DFT results

According to r²SCAN+rVV10, a shorted capacitor of wurtzite Al0.67Sc0.33N (0001) on Pt(111) and under Nb-ended NbN(111) (8 cation planes thick, ordered alloy with zigzag chains of the rarer cation, fcc Pt and rock-salt NbN strained to fit the film, abrupt single-domain model, polarized away from the top interface, at the interface that the polarization points away from) (remark: not checked against measurements; the top electrode is strained by up to 5.0%) has a N$_{contacts}$/A for N(film)–Nb(electrode) of 10.9 per nm², a d$_{min}$(N_film–Nb_electrode) of 2.04 Å, an average N–Nb contact length (N in the film, Nb in the electrode) of 2.11 Å, a N$_{contacts}$/A for Al(film)–Nb(electrode) of 21.7 per nm², a d$_{min}$(Al_film–Nb_electrode) of 3.14 Å and an average Al–Nb contact length (Al in the film, Nb in the electrode) of 3.25 Å.